Simulation summary

r2SCAN+rVV10 predicts that Ag1 Bi1 O1 S1 (space group P4/nmm, no. 129) has an elastic shear modulus of 38 GPa and a modulus of elasticity in tension of 101 GPa.
r2SCAN predicts that L11 PtCu has an elastic shear modulus of 82 GPa and a modulus of elasticity in tension of 219 GPa.
r2SCAN gives Ag3 F8 (space group P2₁/c, no. 14) an elastic shear modulus of 12 GPa and a modulus of elasticity in tension of 32 GPa.
r2SCAN predicts that Ba2Ta15O32 (space group R-3) has an elastic shear modulus of 79 GPa and a modulus of elasticity in tension of 201 GPa.